First-principles data

The (010) surface plane of CoPdNi2 in #12 (7.8 Å slab) was studied in MACE-MPA-0 (machine-learned potential), where its E_surf equals 2.0 J m-2.
Within DFT-PBEsol, the (10-10) surface plane of AuCuSb2 in #164 (7.4 Å slab) is found to have an E_surf of 0.5 J m-2.